We ran r2SCAN with HSE06 band edges on a fluorine atom occupying an oxygen lattice site in tetragonal NaLi<sub>3</sub>SiO<sub>4</sub> (space group I4<sub>1</sub>/a, tetragonal) (crystallographic site 16f, atomic coordinates (0.05, 0.42, 0.7)) and found that its E<sub>ZPL</sub> (hole capture, initial charge -1) is 4.87 eV, its reorganization energy for hole capture by the q = -1 defect is 1.75 eV, its mean energy of the phonons coupled to hole capture by a centre of charge -1 is 72 meV, its lower bound on the Huang–Rhys factor S for hole capture in charge state -1 is 24.3, its classical energy barrier for hole capture by multiphonon emission at charge -1 is 1.39 eV and its peak photon energy emitted if hole capture by the -1 charge state is radiative is 3.12 eV.
When orthorhombic CuMgVO<sub>4</sub> (space group Cmcm, orthorhombic) is calculated with r2SCAN with HSE06 band edges (remark: only lower bounds), the p-type limit of E<sub>F</sub> − E<sub>V</sub> is 0.16 eV and the n-type Fermi-level limit below the conduction band edge is 1.45 eV.